First-principles data

Crystal & Symmetry & Case & Functional & Remark & Result \\
\hline
the gas-phase dissociative ionization e⁻ + BCl(NMe2) → BCl + NMe2⁺ + 2 e⁻ & - & - & CCSD(T)//ωB97X-D3(BJ) & not checked against measurements; a ground state's spin is unsure; the ion is taken intact, though it has a lower isomer & thermochemical threshold energy at 0 K 12.51 eV \\
Co at the (10-13)[1-210] symmetric tilt grain boundary in hcp Ru & - & substitutional at Ru site, 2.25 solute atoms/nm² & GGA-PBEsol & the functionals differ on the solute's moment & magnetic moment of the Co solute 0.00 μB \\
sinoite (Si$_{2}$N$_{2}$O) & - & fluorine on the oxygen site (FO), charge +1, Cs symmetry, atom: the defect's F, with 2 Si as neighbours & HSE06 at r2SCAN's lattice & - & single-atom (Einstein) wavenumber (stiffest axis, with all other atoms held) 457 cm-1 \\
wurtzite GaN & P63mc & Au on Ga's site, charge -2, atom: Ga with 4 N at 1.87 to 1.98 Å, 3.2 Å from the defect & HSE06 ΔSCF on r2SCAN geometries & such values missed their lab check, which had only other elements & core-level Ga 2p binding-energy shift (relative to the perfect crystal) -0.99 eV \\
amorphous InGaO_x (In/Ga = 3/1) & - & O atom (neighbours Ga at 1.88 Å (which has 5 O), In at 2.13 Å (4 O), In at 2.15 Å (7 O); 3.18 Å from the defect) at interstitial H (charge -1; as H on metal; nearest metals In at 1.8 Å, In at 2.0 Å, Ga at 3.3 Å, Ga at 3.4 Å and Ga at 3.5 Å) & LAK ΔSCF on r2SCAN geometries & not checked against measurements; a learned potential made the glass; usually not the lowest form at this charge; includes a lasting rearrangement of the glass; without the cell's charged background, about 0.2 eV higher per unit of positive charge & core-level O 1s binding-energy shift (relative to its element's mean in the defect-free film) -0.46 eV \\
InNi$_{2}$Ti$_{2}$ & P4$_{2}$/mnm & r²SCAN geometry & r2SCAN+SOC & - & product ρλ of resistivity and mean free path (constant mean free path, along a) 28.0 ×10⁻¹⁶ Ω m²; product ρλ of resistivity and mean free path (constant mean free path, along c) 8.91 ×10⁻¹⁶ Ω m²; product ρλ of resistivity and mean free path (constant mean free path, from the conductivity's mean over directions) 16.3 ×10⁻¹⁶ Ω m² \\
bare Mo(110) & - & MoO2Cl2 adsorbed on a full inhibitor layer of hexanethiol (bound by HexSH → C6H13* + S* + ½ H2; 2.6 per nm²), less one molecule per cell,, 1.54 nm² cell & transition-state theory on r2SCAN+rVV10 & not checked against measurements; the inhibitors move aside, over an unknown barrier; with estimated vibrations & Arrhenius activation energy of molecular desorption (400 °C) 4.53 eV; log10 of the prefactor of molecular desorption in s⁻¹ (400 °C) 18.2; log10 of the rate constant of molecular desorption in s⁻¹ (250 °C) -25.5; log10 of the rate constant of molecular desorption in s⁻¹ (400 °C) -15.8; log10 of the rate constant of molecular desorption in s⁻¹ (550 °C) -9.6 \\
non-polar orthorhombic (Pbcn) HfO2 with Y on 6.25% of the cation sites, compensating vacancies on 1.56% of the O sites and uncompensated vacancies on 3.12% of the O sites & - & stress-free, one quasi-random Hf30Y2O61 cell & HSE06 on r2SCAN+rVV10 geometries & not checked against measurements; an electronic state is unsure & highest filled level relative to the polar Pca21 phase's (aligned at the anions) 0.03 eV; lowest empty level relative to the polar Pca21 phase's (aligned at the anions) -0.05 eV \\